First-principles data

compound; symmetry; case; functional; remark; result
MoFe2P12; #60; Se atom occupying a P lattice site (Se_P), crystallographic site 8d, x/a = 0.09, y/b = 0.44, z/c = 0.36; hybrid DFT (HSE06); further charges may be stable; "transition level above valence band (+1/0) 0.62 eV; transition level below conduction band (+1/0) 0.01 eV"
γ-Y2Si2O7; P21/c; As on Si's site; hybrid DFT (HSE06); -; "transition level above valence band (+1/-1) 3.91 eV; transition level below conduction band (+1/-1) 2.82 eV; transition level above valence band (-1/-3) 5.89 eV; transition level below conduction band (-1/-3) 0.84 eV"
α-magnesium sesquicarbide; -; B atom occupying a C lattice site (B_C), crystallographic site 2a located at 0, 0, 0; r2SCAN with HSE06 band edges; further charges may be stable; "unpaired electrons (charge 0) 1; unpaired electrons (charge -1) 0.00"
Cu2In2TeS3; #5; Mg atom occupying a Cu lattice site (Mg_Cu); hybrid DFT (HSE06); -; "transition level above valence band (+1/0) 1.03 eV; transition level below conduction band (+1/0) 0.01 eV"